indium arsenide/In0.25Al0.0625Ga0.6875Sb grown on AlSb(001); HSE06 + spin-orbit coupling; CBM of In0.25Al0.0625Ga0.6875Sb relative to InAs: 0.813 eV; VBM of InAs relative to In0.25Al0.0625Ga0.6875Sb: -0.535 eV; calculated band gap of InAs: 0.175 eV; calculated band gap of In0.25Al0.0625Ga0.6875Sb: 0.453 eV
P6/mmm YbSi2(11-20) on P-3m1 La2O2S(0001); r²SCAN+rVV10 with HSE06 band edges (remark: this method failed a lab check: a barrier's change between two metals on one substrate); ΦBn: 1.09 eV; ΦBp: 2.99 eV
P4/nmm CaHCl(001) on C2/c K2PaF7(11-1); r²SCAN+rVV10 with HSE06 band edges; VBM of CaHCl relative to K2PaF7: 3.01 eV; CBM of CaHCl relative to K2PaF7: 2.01 eV
lead titanate/calcium hafnate grown on Ba0.5Pb0.5TiO3(001); a dielectric-dependent hybrid + spin-orbit coupling; VBM of PbTiO3 relative to CaHfO3: 1.45 eV; calculated band gap of PbTiO3: 2.42 eV; calculated band gap of CaHfO3: 6.72 eV
silver (100)/KHgF3 (100); r²SCAN+rVV10; minimum atom–atom distance between film and substrate: 2.21 angstrom; interface dipole barrier: -1.32 eV
calcium carbonate (10-14)/Ca3BN3 (110); r²SCAN+rVV10; W_sep: 0.904 J/m^2; minimum atom–atom distance between film and substrate: 2.29 angstrom; interface dipole barrier: 0.836 eV
In0.5Al0.25Ga0.25As/GaSb0.625As0.375 grown on InP(001); HSE06 + spin-orbit coupling; CBM of GaSb0.625As0.375 relative to In0.5Al0.25Ga0.25As: 0.279 eV; VBM of In0.5Al0.25Ga0.25As relative to GaSb0.625As0.375: -0.644 eV; calculated band gap of In0.5Al0.25Ga0.25As: 1.01 eV; calculated band gap of GaSb0.625As0.375: 0.648 eV
Pm-3m SrTiO3(100) on I-42d CuAlTe2(001); r²SCAN+rVV10; W_sep: 0.304 J/m^2; minimum atom–atom distance between film and substrate: 2.88 angstrom; interface dipole barrier: -1.26 eV
cubic zinc sulfide (110)/aluminum tetraoxycarbide (110); r²SCAN+rVV10; W_sep: 0.751 J/m^2; minimum atom–atom distance between film and substrate: 1.94 angstrom; interface dipole barrier: -0.151 eV
magnesium heptaboride (011)/cubic cadmium selenide (110); r²SCAN+rVV10; W_sep: 1.41 J/m^2; minimum atom–atom distance between film and substrate: 2.11 angstrom; interface dipole barrier: 0.940 eV
Pd3B (010)/aluminum nitride (11-20); r²SCAN+rVV10 (remark: this method failed a lab check: work of separation); W_sep: 2.20 J/m^2
cubic tantalum nitride (100)/tetragonal hafnium oxide (101), coincidence cell 2; r²SCAN+rVV10; minimum atom–atom distance between film and substrate: 2.04 angstrom; interface dipole barrier: -0.338 eV
scandium antimonide (100)/Ba4Sb2O (001); r²SCAN+rVV10 with HSE06 band edges (remark: this method failed a lab check: a barrier's change between two metals on one substrate); ΦBn: 0.495 eV; ΦBp: 0.461 eV
B4C (tetraboron carbide) (C2, monoclinic); r²SCAN+rVV10; volume: 7.2 Å³/atom
Pm-3m KZnF3(110) on F-43m CdS(110); r²SCAN+rVV10 with HSE06 band edges; VBM of KZnF3 relative to CdS: -2.47 eV; CBM of KZnF3 relative to CdS: 1.80 eV
CdIn2GeN4 (I-42m, tetragonal); HSE06 with spin-orbit coupling where it matters, at 300 K; conduction-band DOS effective mass from HSE06: 0.11 m₀